First-principles data

r²SCAN run on orthorhombic ordered Si0.5Ge0.25Sn0.25(100) surface (space group Ama2), 12.1 Å layer with hydrogen surface passivation finished: E_vac − E_VBM = 4.53 eV
HISS+SOC run on hexagonal Ge1 Nb3 Si2 Ti3 (space group P-62m) finished: electronic density of states near the Fermi level (within about 0.4 eV) = 0.487 states/eV per atom
r²SCAN run on CoAl3 (space group Cmcm), neutral Al vacancy (12-fold site), 24-atom cell (remark: doubtful: the cells may be in different spin or electronic states, so their differences needn't come from the stated change) finished: electronic density of states near the Fermi level (within about 0.4 eV) = 0.328 states/eV per atom
LDA run on orthorhombic calcium silver gallium germanide Ca2AgGa3Ge4 (space group C222) finished: electronic density of states near the Fermi level (within about 0.4 eV) = 0.321 states/eV per atom
MACE-MPA-0 (machine-learned potential) run on tetragonal YZrBi intermetallic (space group P4/nmm), (100)-oriented surface, t_film = 4.3 Å finished: surface energy γ = 1.04 J/m^2
MACE-MPA-0 (machine-learned potential) run on monoclinic Fe2Rh4Pt3 intermetallic (space group C2/m) (remark: not the ground state) finished: formation energy per atom = -0.09 eV per atom
SCAN+rVV10 run on Ti3TaAl2N2 (space group P3m1), neutral Al vacancy (next to 6 Al and 6 Ti), 32-atom cell, from the pure elements (remark: doubtful: it includes the strain energy of another functional's geometry) finished: formation energy = 3.55 eV
r2SCAN+D3(BJ)-ATM run on hexagonal ScAuGa intermetallic (space group P63/mmc), neutral gallium vacancy, 36 atoms/cell finished: electronic density of states near the Fermi level (within about 0.4 eV) = 0.488 states/eV per atom
PBEsol run on orthorhombic ordered Pb2MgGeSe0.5S3.5 (space group Fmm2) (remark: doubtful: the cell and its end members may not have kept one structure) finished: E_mix (ref. Pb2MgGeS4 and Pb2MgGeSe4, both Pmm2) = 2.440 meV/atom
LDA run on monoclinic calcium scandium selenide Ca2Sc3Se6 (space group C2/m) finished: volume = 22.8 Å3/atom
rev-vdW-DF2 run on BiScTe3 (space group R3m), sheet, 1 layer (remark: doubtful) finished: E_vac − E_VBM = 5.38 eV
r²SCAN run on LiUFe4P4 (space group Cmmm), S substituting for P (site 1 of 2), 8.33% S finished: cell parameter a = 5.326 angstrom, b lattice parameter = 9.131 angstrom, cell length c = 5.315 angstrom, average distance from the impurity site to the 5 nearest atoms = 2.221 angstrom, relative variation of the volume per atom = 0.128 %
PBEsol run on CuIn4AlO8 (space group F-43m), neutral O vacancy (next to 1 Al), 28-atom cell finished: electronic density of states near the Fermi level (within about 0.4 eV) = 0.279 states/eV per atom, net spin magnetic moment per cell = 0.000 Bohr magnetons, largest atomic spin magnetic moment = 0.000 Bohr magnetons
r²SCAN run on orthorhombic Ge1 I3 Tl1 (space group Pnma) finished: volume = 37.6 Å3/atom
LDA run on tetragonal magnesium nickel silicide MgNiSi(100) surface (space group P4/nmm), t_film = 9.6 Å finished: work function φ = 4.50 eV
MACE-MPA-0 (machine-learned potential) run on monoclinic MnFeCoPd8 intermetallic (space group Cm) finished: volume = 14.8 Å3/atom
r2SCAN+D3(BJ) run on YSeF (space group P63/mmc), (10-10) surface, 10.5 Å film finished: computed electronic band gap = 2.42 eV
HSE06 run on orthorhombic ordered In0.2Ga0.6Al0.2N (space group Imm2) finished: computed max. energy gap near EF = 2.473 eV, computed E_gap (HOMO-LUMO) = 2.473 eV
mTASK run on trigonal yttrium scandium aluminum nitride YScAlN3 (space group P3m1) finished: computed max. energy gap near EF = 0.990 eV, computed E_gap (HOMO-LUMO) = 0.990 eV
r2SCAN+D3(BJ) run on trigonal titanium platinum selenide TiPt3Se8 (space group P-3m1) (remark: doubtful: the average over energy may be far from the value at the Fermi level itself, and can even change the other way) finished: electronic density of states near the Fermi level (within about 0.4 eV) = 0.225 states/eV per atom
HISS run on gadolinium telluride GdTe3, substitutional iodine impurity at the tellurium site (6-fold site) in a sheet, substitution level 1/24 (remark: doubtful) finished: work function φ = 5.11 eV
HSE06 run on rhombohedral Ga5 N4 P1 (space group R3m), neutral gallium vacancy (site 2 of 5), 30-atom simulation cell, with respect to the elemental phases (remark: doubtful: it includes the strain energy of another functional's geometry) finished: formation energy = 7.15 eV
r2SCAN+rVV10 run on trigonal IrCoCu2Al6 intermetallic (space group P3m1), substitutional gold impurity at the iridium site, substitution level 1/4 finished: energy of substitution = 1.38 eV
PBEsol run on Hf2PtAu intermetallic, slab cut parallel to the (001) plane, slab thickness of about 13 Å, indexed in the ordered cell, Hf atoms nearest the surface replaced with Sc finished: average nearest-neighbor distance = 2.724 angstrom, geometric thickness (center to center of the outermost atoms) = 11.33 angstrom, substituent–host NN distance in the slab = 2.683 angstrom
r2SCAN+rVV10 run on CuAlSeTe (space group Cc), (010) surface, 16.3 Å film finished: computed minimum direct band gap = 1.784 eV
vdW-DF-cx run on HfNb2Cr2N5 (space group R3m), Mo substituting for Cr (site 1 of 2), 1 in 8 (remark: doubtful: it includes the strain energy of another functional's geometry) finished: energy of substitution = -0.20 eV
SOGGA run on orthorhombic hafnium tungsten silicide HfWSi (space group Pnma), substitutional cobalt impurity at the silicon site, substitution level 1/8 finished: electronic density of states near the Fermi level (within about 0.4 eV) = 0.481 states/eV per atom
HSE06 run on rhombohedral Ti3Ni4 intermetallic (space group R-3) finished: electronic density of states near the Fermi level (within about 0.4 eV) = 0.496 states/eV per atom
PBEsol run on NaCl-type SnSe finished: formation energy per atom = -0.45 eV per atom [lab value: SnSe (Pnma): formation enthalpy = -88.7 kJ/mol (298.15 K)]
mBEEF run on tetragonal Ru2Al3 intermetallic (space group I4/mmm), substitutional cobalt impurity at the ruthenium site, substitution level 1/10 finished: electronic density of states near the Fermi level (within about 0.4 eV) = 0.249 states/eV per atom
HSE06 run on orthorhombic Ti3Nb3Ir2 intermetallic (space group Pmm2), neutral iridium vacancy (site 1 of 2), 32 atoms/cell finished: electronic density of states near the Fermi level (within about 0.4 eV) = 0.643 states/eV per atom
HSE06 run on CuCd2InS4 (space group I-42m), (100) surface, 14.1 Å film finished: computed minimum direct band gap = 1.865 eV